Calculated properties

## Sn3Li2O7 (Pnma, orthorhombic)
r2SCAN+rVV10 results
net magnetic moment μ: 0.00 μB/atom

## Ir5Si4 (P2/m), (100) surface
DFT (r2SCAN) results
electron work function: 4.99 eV